1. diffusion of the Ta vacancy along the (10-11) twin boundary in WC-type TaN: r²SCAN (remark: not checked against measurements) E_seg relative to the same defect in bulk TaN (negative = bound) -1.08 eV